Simulation summary

With DFT-HSE06, we obtain for a neutral Zr interstitial in Ca2ZrPd9 [P4/mmm] (24-atom cell) (remark: doubtful: the cell, or its vacuum, may be too small for this result) a density of states N(E) averaged over approximately E_F ± 0.4 eV of 0.275 states/eV per atom.
With DFT-r2SCAN, we obtain for a neutral vacant barium site (9-fold site) in tetragonal Ba3Sc2O7 [I4/mmm, tetragonal] (60-atom supercell, referenced to the pure elements) (remark: doubtful: a missing or small moment may come from starting with too little spin, or none) a ΔE_f of 9.47 eV.
With DFT-r2SCAN, we obtain for a neutral vacant chromium site (4-fold site) in hexagonal MgCr6P4 [P-6m2, hexagonal] (33-atom supercell, referenced to the pure elements) (remark: doubtful: it relaxed to a cell whose proportions differ from the given one's by over 8%) a ΔE_f of 0.19 eV.
With DFT-HSE06, we obtain for the (001) surface of Hf2CoAu [P21/m] (12.2 Å film) (remark: doubtful: it includes the strain energy of another functional's geometry) a surface energy of 1.69 J m-2.